r²SCAN+U gives DyCrO4 (dysprosium chromate(V)) (I4_122) an elastic stiffness constant C11 of 242 GPa, an elastic stiffness constant C12 of 63.5 GPa, an elastic stiffness constant C13 of 93.4 GPa, an elastic stiffness constant C33 of 329 GPa, an elastic stiffness constant C44 of 51.8 GPa and an elastic stiffness constant C66 of 17.2 GPa.